DFT results

According to optB88-vdW//rev-vdW-DF2, CH2CHCHCO* → CH2CCHCO* + H* on Al/Ru-terminated RuAl(110) (remark: not checked against measurements) has a reaction energy (each species adsorbed separately) of 0.07 eV.
At the RPBE//r2SCAN+rVV10 level, the reaction Si-H* + Cu(acac)2 → Si-Cu(acac)* + Hacac (ligand exchange on a hydrogen-ended surface) on Si(100)-2×1 with both atoms of every dimer capped by a single H (1.18 nm² cell) (remark: not checked against measurements; its electronic state is in doubt) shows a reaction energy (from the separated reactants to the separated products, at the best site found) of 0.66 eV.